Within r2SCAN+rVV10, monoclinic RbCuWS4 (space group P21/m) is found to have a distance to the next valence band of 0.06 eV.
HfCr5P3 (space group P21/m) was studied in DFT-r2SCAN, where its resistivity times mean free path along worst axis equals 55.4 ×10⁻¹⁶ Ω m².